Computed values

| compound | symmetry | theory | remark | alloy formation enthalpy from the Cmcm parent compounds CsPbI3 and CsPbBr3 [meV/atom] |
|---|---|---|---|---|
| Cs2Pb2IBr5 | Cm, No. 8 | rSCAN | doubtful: it includes the strain energy of another functional's geometry | 2.953 |